We ran DD-r2SCAN on a Hf vacancy (V_Hf) in monoclinic HfO₂ (#14) (net magnetization 1 μB (q = +1), 0 μB (q = 0)) (remark: the same atoms are lower as another defect; the carrier changes its orbital on the way; the host also self-traps holes; from an extrapolated curve; such barriers missed their lab check, and real ones can be far lower) and found that its classical hole-capture energy barrier from the crossing of the configuration-coordinate curves, initial charge 0 is 0.00 eV.